DFT results

Q: What does r²SCAN give for InAl2N3 [Cc, No. 9]?
A: The CB effective mass me* at 12° from the a* direction is 0.25 m_e, the effective electron mass in the b direction is 0.26 m_e and the electron effective mass me* at 12° from c is 0.27 m_e.

Q: What does r²SCAN give for ZrNi5Si2 [Immm]?
A: The formation energy per atom is -0.6 eV per atom.

Q: What does r²SCAN give for Y12Cu5Sn [Immm, No. 71]?
A: The Js is 0.019 T and the DOS spin polarization at EF is 4 %.

Task: estimate the r2SCAN+rVV10 shifted to the HSE06 gap result for Cs2InI5 [I4mm].
Answer: calculated absorption onset energy minus bandgap 0.18 eV, energy at which direct absorption first reaches 10 per micrometre 3.18 eV, direct optical absorption coefficient α at λ = 589 nm 0.00 per μm and ideal PCE at 0.5 μm absorber thickness (direct transitions only) 10.9 %